{"compound": "Mo(HF)NF3* → MoNF3* + HF* on the Mo/N-terminated β-Mo2N(001) surface", "method": "rev-vdW-DF2", "Mo-F distance in the transition state (breaking bond) [Å]": 3.58, "magnitude of the transition state's imaginary frequency (rigid slab) [cm-1]": 31, "net Bader charge on the adsorbate in the transition state [e]": -1.57, "zero-point correction to the forward barrier [eV]": 0.00}
{"compound": "MoF5* + Si* -> MoF4* + SiF* on Mo (110)", "method": "rev-vdW-DF2", "Mo-F distance in the transition state (breaking bond) [Å]": 2.19, "F-Si distance in the transition state (forming bond) [Å]": 1.91, "magnitude of the transition state's imaginary frequency (rigid slab) [cm-1]": 99, "net Bader charge on the adsorbate in the transition state [e]": -1.47, "zero-point correction to the forward barrier [eV]": -0.03}
{"compound": "MoF6 + SiH3 → MoF5 + SiH3F reaction with all species adsorbed on Si-terminated Mo3Si(110)", "method": "rev-vdW-DF2", "remark": "DFT didn't follow the whole path; further bonds break past the saddle", "Mo-F distance in the transition state (breaking bond) [Å]": 2.04, "F-Si distance in the transition state (forming bond) [Å]": 2.13, "magnitude of the transition state's imaginary frequency (rigid slab) [cm-1]": 207, "net Bader charge on the adsorbate in the transition state [e]": -1.86, "zero-point correction to the forward barrier [eV]": 0.03}